DFT results

Q: What does DFT (r2SCAN) give for an excess sulfur atom in a-Ru50Ta50 (in one cell, at the most stable site, with nearby atoms Ta 2.38, Ru 2.39, Ta 2.40, Ta 2.54, Ta 2.57, Ru 2.58, Ta 2.74, Ta 2.85 Å away, without zero-point energy) (remark: not checked against measurements; a learned potential made the glass)?
A: The solution energy E_sol at the lowest-energy site (per atom, referenced to triplet S2 gas) is -2.07 eV.

Q: What does LAK on r2SCAN geometries give for an O atom (bonded to 3 Zn; to 4 Zn without the defect; 3.85 Å from the defect) at an O vacancy with one H 3.5 Å away (charge -1; as H on metal; the missing O was bonded to 1 In and 3 Zn; the metals nearest to the vacant site are In at 1.6 Å, Zn at 1.9 Å, Zn at 2.6 Å, Zn at 2.6 Å and Zn at 3.0 Å) in amorphous oxide of In and Zn in the atomic ratio 1:5 (remark: such values missed their lab check; a learned potential made the glass; metals trap two of the electrons, and in HSE06 such forms are almost never as stable as charge +1; includes a lasting rearrangement of the glass)?
A: The ¹⁷O NMR quadrupolar coupling parameter C_Q is 3.45 MHz.

Task: estimate the r2SCAN+rVV10 result for a shorted capacitor of wurtzite Al0.67Sc0.33N (0001) on Pt(111) and under Ti(0001) (8 cation planes thick, ordered alloy with zigzag chains of the rarer cation, fcc Pt and hcp Ti strained to fit the film, single domain, polarized away from the top interface, at the interface that the polarization points away from) (remark: not checked against measurements; an electrode reconstructed; an interface reacted).
Answer: out-of-plane separation Δz between the film's outermost cations and the electrode's terminating plane 2.42 angstrom, buckling Δz of the first electrode plane 1.72 angstrom, net charge of the nearer electrode half by Bader partitioning, normalised to interface area 18.71 e/nm², average Bader charge of the film's outermost N atoms -1.82 e and largest outward offset of the film's N from its terminal cation layer 3.18 angstrom

Q: What does TASK give for a missing oxygen atom near the interface of o-Hf0.5Zr0.5O2(100) on a-SiO2 (1.8 Å beyond interface 2, inside orthorhombic Hf0.5Zr0.5O2) (remark: one site in one model; the same calculation in HSE06 missed its lab check)?
A: The defect charge transition energy (+2/+1) above the valence band edge of orthorhombic Hf0.5Zr0.5O2 is 3.45 eV, the defect charge transition energy (+1/0) above the valence band edge of orthorhombic Hf0.5Zr0.5O2 is 3.63 eV and the defect charge transition energy (0/-2) above the valence band edge of orthorhombic Hf0.5Zr0.5O2 is 4.52 eV.